Task: estimate the HSE06-D3(BJ) on r2SCAN+rVV10 geometries result for a bilayer of α-In2Se3-type In2S3 (fourfold side up) on α-In2Se3-type In2S3 (fourfold side down) in AbBcA AcBbA stacking (biaxial strain of -2%, stacking sequence read from the bottom up, capital letters denote anions) (remark: not checked against measurements; a layer's own planes slip at some shifts, so it may keep its form only by symmetry; sensitive to the layer spacing, which this method didn't relax).
Answer: energy relative to AbBcA BaCcB stacking 127.27 meV per unit cell